Task: estimate the HSE06 result for Ag2InAlTe4 (I-4).
Answer: calculated minimum direct energy gap 1.51 eV and calculated fundamental gap including spin–orbit effects 1.29 eV

Q: What does r²SCAN give for Ba₄AlSbO₈ (Cmmm, no. 65)?
A: The mass density is 6.38 g/cm^3, the formation energy with respect to competing phases is -3 meV per atom and the atomization energy per atom is 5.42 eV per atom.